Calculated properties

- bare (110) surface of RuAl, ordered monolayer of the thiol C8H18S (R-SH → RS* + ½ H2, R = octyl), areal density 3.19 nm⁻², 2-molecule supercell: optB88-vdW on rev-vdW-DF2 geometries (remark: not checked against measurements; r2SCAN+rVV10's magnetism here may be an artefact; noisy by about 0.05 eV) work function of the bare surface 4.92 eV